First-principles data

Q: What does PBEsol give for Al<sub>3</sub>GaInN<sub>6</sub>Sc [Cm, monoclinic] (remark: doubtful: the cell and its end members may not have kept one structure)?
A: The energy of mixing from InGaAl4N6 and InGaSc4N6 in the Cm structure is 19.29 meV/atom.